formula & space group & system & functional & remark & result & experiment \\
\hline
amorphous 2:1:2 indium-gallium-zinc oxide & - & O atom (neighbours Zn at 1.93 Å (which has 4 O), Zn at 2.02 Å (4 O), Zn at 2.05 Å (4 O), In at 2.26 Å (5 O); 3.93 Å from the defect) at an O vacancy holding one H (charge -1; as H on metal; the missing O was bonded to 3 In and 1 Ga; nearest metals Ga at 1.6 Å, In at 2.2 Å, In at 2.4 Å, In at 2.5 Å and Ga at 3.4 Å) & DFT-r2SCAN & such values missed their lab check; a learned potential made the glass; the structure isn't a minimum in HSE06; it may ionize in a larger cell; metals trap two of the electrons, and in HSE06 such forms are almost never as stable as charge +1; the sign means little, as η is near 1 & quadrupole coupling C_Q of ¹⁷O -2.68 MHz; field-gradient asymmetry η 0.82 & - \\
amorphous SiO$_{2}$ slab bearing 1.4 free OH groups per square nanometer & - & one impact of a neutral 50 eV Ar atom, incident at 30° from the normal, on a line that passes 1.84 Å from O 1.0 Å below the top and 1.53 Å from O 2.8 Å below the top, slab at 0 K, at the moment of the greatest force on the projectile & r2SCAN molecular dynamics & one trajectory, not a mean; a learned potential made the glass & force on the projectile 25.8 eV/Å; distance from the projectile to the nearest O atom 1.63 Å; kinetic energy of the projectile 13.27 eV & - \\
AlN(10-10), with one F on each top Al and one H on each top N, after replacing 6.5 N per nm² by 3 F each & - & surface area of 0.93 nm² per cell & r2SCAN+rVV10 & a rebuilt layer, which a real surface needn't reach & mean Bader charge before the modification (lifted surface Al bonded to 3 F of the added atoms) 2.53 e; mean Bader charge after the modification (lifted surface Al bonded to 3 F of the added atoms) 2.62 e; mean length of the intact back bonds to N before the modification (lifted surface Al bonded to 3 F of the added atoms) 1.893 Å; mean length of the intact back bonds to N after the modification (lifted surface Al bonded to 3 F of the added atoms) 1.926 Å & - \\
two-atom system of uncharged Sc and Sr in free space & - & lowest-energy electronic solution found, vs. two non-interacting atoms & scalar-relativistic MP2 & not checked against measurements & interaction energy (0.4 Å apart) 2706.2 eV; interaction energy (0.45 Å apart) 1915.4 eV; interaction energy (0.5 Å apart) 1402.3 eV; interaction energy (0.6 Å apart) 817.4 eV; interaction energy (0.7 Å apart) 507.8 eV; interaction energy (0.8 Å apart) 323.2 eV & - \\
H/Si(100)-(2×1) (1 H per dimer atom) vs a-SiO$_{2}$ (OH density 4.1 nm⁻²) & - & initial uptake of (2,4-dimethylpentadienyl)(ethylcyclopentadienyl)ruthenium with no inhibitor, p$_{precursor}$ = 10 Pa & transition-state theory on HSE06-D3(BJ)//r2SCAN+rVV10 (no better than guessing on published processes) & r2SCAN+rVV10 missed its lab check on sticking probabilities; first steps on ideal surfaces, not a film's selectivity; one patch of a glass that a learned potential made; the limits are for a further step that takes 1 s or no time; the slab has a lower form; this approach missed its lab check on selectivity; uptake on SiO2 is rough & lower limit of log10 of the uptake rate on H-terminated Si over that on SiO2 (150 °C) -16.0; upper limit of log10 of the uptake rate on H-terminated Si over that on SiO2 (150 °C) -8.0 & - \\
α-Al$_{2}$O$_{3}$ & - & nearest-neighbor $\mathrm{C_{Al}}$–$\mathrm{H_{i}}$ pair, charge -1, spin 1/2, about C1 symmetry, nucleus: Al with 6 O at 1.77 to 2.04 Å, 2.79 Å from the atom with the most spin & DFT-HSE06 & this charge is never the stable one & quadrupole coupling eQVzz/h of ²⁷Al -5.77 MHz; field-gradient asymmetry η 0.46; net spin on the atom (in its Voronoi cell) 0.009 electrons; net s spin on the atom (in its PAW sphere) 0.003 electrons; net p spin on the atom (in its PAW sphere) 0.004 electrons; net d spin on the atom (in its PAW sphere) 0.001 electrons & - \\
Mo & #229 & Hf solute atom at an Mo lattice site, coherent TB on (112), & DFT-r2SCAN & - & Bader charge of Hf (on the site nearest the fault plane) 1.20 e; distance from Hf to its nearest atom (on the site nearest the fault plane) 2.791 Å; Bader charge of Hf (far from the fault) 1.18 e; distance from Hf to its nearest atom (far from the fault) 2.775 Å; relaxation volume (far from the fault) 4.2 Å³ & - \\
amorphous ternary oxide containing gallium and zinc in a mole ratio of 2 to 1 & - & Ga atom (bonded to 4 O at 1.86 to 1.89 Å), quenched structure 1, no defects & DFT-r2SCAN & such values missed their lab check; a learned potential made the glass & quadrupole coupling C_Q of ⁷¹Ga -13.1 MHz; field-gradient asymmetry η 0.25 & - \\
dissociative electron attachment to gas-phase CHFClBr yielding Br⁻ and CHFCl & - & - & CCSD(T)//ωB97X-D3(BJ) & not checked against measurements & thermochemical threshold energy at 0 K -0.53 eV & - \\
unsupported 8-cation-layer (110) slab cleaved from ferroelectric o-Hf$_{0.5}$Zr$_{0.5}$O$_{2}$ (Pca21) & - & c-axis polarization, alternating hafnium and zirconium planes, HCl uptake of 1 per 37 Å² per side & r2SCAN+rVV10 & the same calculation in HSE06 missed its lab check; sensitive to the arrangement of H; the k-mesh can miss a band edge & ionisation energy (from the bulk band edge, mean of both faces) 8.11 eV & - \\
gas-phase DI process e⁻ + ZnH(CF$_{3}$) → 2e⁻ + ZnH⁺ + CF$_{3}$ & - & - & B2GP-PLYP-D3(BJ)//ωB97X-D3(BJ) & not checked against measurements & thermochemical threshold energy at 0 K 10.96 eV & - \\
rock salt SnAs & #225 & - & RPBE & - & lattice constant a 5.854 Å & a = 5.69 Å (NaCl type (B1)) \\
single Mo atom on a pristine 2D GaSe sheet, one monolayer thick and freestanding & - & - & r2SCAN+rVV10 & this method missed its lab check & binding energy (at its deepest site, against the free atom, positive if bound) 2.86 eV; energy relative to bulk Mo (at its deepest site) 3.13 eV & - \\
ZrSiO4 & I41/amd & vacancy of O, charge -1, spin 1/2, about Cs symmetry, nucleus: O with 1 Si at 1.68 Å and 2 Zr at 2.16 to 2.21 Å, 4.36 Å from the atom with the most spin & r2SCAN on HSE06 geometries & - & quadrupole coupling eQVzz/h of ¹⁷O -2.55 MHz; net spin on the atom (in its Voronoi cell) 0.001 electrons & - \\
monoclinic HfO$_{2}$ & #14 & point defect $\mathrm{Mg_{Hf}}$, charge 0, C1 symmetry, local vibrational mode: the only one, mainly a stretch of O-O & HSE06 at r2SCAN's lattice & its lab check passed, but had no case like this; may lie within the host's longitudinal optical band & harmonic wavenumber 944 cm-1 & - \\
amorphous In-Ga-Zn oxide (In:Ga:Zn = 5:1:6) & - & O atom (of a hydroxyl; neighbours Zn at 2.05 Å (which has 4 O), In at 2.10 Å (6 O), In at 2.54 Å (6 O); H at 0.971 Å; 0.97 Å from the defect) at interstitial H (charge +1; as a hydroxyl; nearest metals Zn at 2.2 Å, Zn at 2.5 Å, In at 2.6 Å, In at 2.7 Å and Ga at 2.9 Å) & LAK on r2SCAN geometries & such values missed their lab check; a learned potential made the glass & quadrupole coupling C_Q of ¹⁷O -6.61 MHz; field-gradient asymmetry η 0.28 & - \\
reaction in which H$_{2}$O$_{2}$ in water oxidizes the germanium–silicon bond of the SiGe model cluster GeH(OH)$_{2}$-SiH$_{3}$ & - & 3 more waters included explicitly, 1 mol dm⁻³ etchant, oxidation proceeds stepwise & PBE0-D3(BJ)/SMD//B3LYP-D4 & this method missed its lab check & Gibbs energy of the fourth intermediate relative to the separated reactants (with the bond broken and nothing in its place, 25 °C) 26.7 kJ/mol; Gibbs energy of the fifth transition state relative to the separated reactants (Ge-O forms, O-O breaks and 3 H transfers, 25 °C) 75.9 kJ/mol; Gibbs energy of the product complex relative to the separated reactants (25 °C) -423.7 kJ/mol & - \\
low-density amorphous structure of InGaZnO$_{4}$ at 5.24 grams per cubic centimetre & - & O atom (bonded to 2 Ga and 1 Zn; 2.76 Å from the defect) at an O vacancy holding one H (charge +1; as H on metal; the missing O was bonded to 1 Ga and 2 Zn; nearest metals Ga at 1.6 Å, Zn at 2.0 Å, Zn at 2.1 Å, Zn at 3.4 Å and Ga at 3.6 Å) & HSE06 on r2SCAN geometries & such values missed their lab check; a learned potential made the glass & quadrupole coupling C_Q of ¹⁷O 5.56 MHz & - \\
reaction 5/2 [Al(N(CH3)2)3]2(g) + TaCl5(g) → Ta(s) + 5 Al(N(CH3)2)2Cl(g) + 5 CH3NCH2(g) + 5/2 H2(g) & - & - & r2SCAN+rVV10//rev-vdW-DF2 & this method missed its lab check, putting depositions too far uphill & electronic reaction energy 11.48 eV; reaction free energy with each gas at 1 bar (200 °C) 3.01 eV; reaction free energy with each gas at 1 bar (300 °C) 1.46 eV; reaction free energy with each gas at 1 bar (400 °C) -0.08 eV & - \\
CH$_{3}$NH$_{2}$ adsorbed on the (111) facet of NiSi$_{2}$ with Si as the terminating layer & - & - & RPBE//rev-vdW-DF2 & the same calculation in rev-vdW-DF2 missed its lab check & adsorption energy (negative if bound) -0.50 eV; formation energy (against CH4(g), NH3(g) and H2(g)) 0.66 eV & - \\
gas-phase reaction BH2(SiMe3) → BH2 + SiMe3 & - & - & a collision-limit estimate on CCSD(T)//PBE0-D3(BJ) & not checked against measurements & log10 of an upper bound on the high-pressure rate constant in s⁻¹ (200 °C) -22.0; log10 of an upper bound on the high-pressure rate constant in s⁻¹ (300 °C) -15.1; log10 of an upper bound on the high-pressure rate constant in s⁻¹ (400 °C) -10.2 & - \\
Au single atom + V_Se(top) in free-standing 1T-HfSe$_{2}$ monolayer & - & adsorption minimum, atom coming from beneath the sheet & r2SCAN+rVV10 & the spin state depends on the k-mesh & Hirshfeld moment of Au 0.00 μB; net spin moment 1 μB & - \\
gas-phase dissociative electron attachment e⁻ + AlMe2(NCO) → AlMe(NCO)⁻ + CH3 & - & - & CCSD(T)//ωB97X-D3(BJ) & not checked against measurements & thermochemical threshold energy at 0 K 1.92 eV & - \\
short-circuited Ir(001)/wurtzite AlN(0001)/Ir(001) capacitor & - & 8 cation planes thick, fcc Ir strained to fit the film, abrupt single-domain model, at the interface that the polarization points toward & r2SCAN+rVV10 & not checked against measurements & areal density of contacts from the film's Al to the electrode's Ir 17.2 per nm²; shortest length of contacts from the film's Al to the electrode's Ir 2.54 Å; mean length of contacts from the film's Al to the electrode's Ir 2.70 Å & - \\